Simulation summary

We ran r2SCAN meta-GGA on HfNbTi2O8 (space group Pmmm) (under 8 GPa) and found that its maximum first-shell bond length around hafnium is 2.046 Å and its (V − V0)/V0 is -3.114 %. When HfZrTi2N4 (space group Pmmm) (ε_biax = +2.4% in the (100) plane) is calculated with DFT (PBEsol), the maximum first-shell bond length around hafnium is 2.244 Å and the relative change in the (100) interplanar spacing is -1.423 %. We ran r2SCAN meta-GGA on HfZrN (space group Pm) (ε_biax = -0.75% in the (001) plane) and found that its maximum first-shell bond length around hafnium is 2.245 Å and its relative change in the (001) interplanar spacing is -0.743 %. We ran DFT (PBEsol) on HfZrTi2Si4 (space group Pm) (+3.6% biaxial strain in the (001) plane) and found that its maximum first-shell bond length around hafnium is 2.811 Å and its relative change in the (001) interplanar spacing is -2.890 %.